ordered CaZr0.5Ti0.5GeO5 in No. 2 by HSE06 -> net spin moment 0.0 μB per atom